Computed values

When a free-standing (001) film of 6 cation layers cut from θ (C2/m) Al2O3 (indexed on a 11.8 × 2.9 × 5.6 Å cell, in-plane lattice relaxed, with areas as cut, bare) is calculated with PBEsol on r2SCAN+rVV10 geometries (remark: not checked against measurements), the energy of the crystal that it was cut from relative to the bulk α (corundum, R-3c) phase is 94.7 meV per cation.